{"formula": "ScBiS₂", "sg": "P1, triclinic", "xc": "HSE06", "computed smallest direct gap [eV]": 1.353, "hole mass (harmonic mean over directions) [m_e]": 0.222}